First-principles data

crystal, theory, adsorption energy of oxygen on increasing the coverage from 1/2 to 1 ML [eV]
oxygen on a monolayer of Al on Ag(111) at +3% strain, RPA (VASP), -6.02
oxygen on Zr(0001) at +0.7% strain, "HSE06 (VASP, free layers: 2, layers: 4)", -5.24
O_ads on Rh(111) covered with one monolayer of Cu, "r²SCAN (our DFT code, free layers: 2, k points: 12, layers: 4)", 0.33
O/Hf(0001) at -2% strain, "HSE06 (VASP, free layers: 2, layers: 4)", -5.15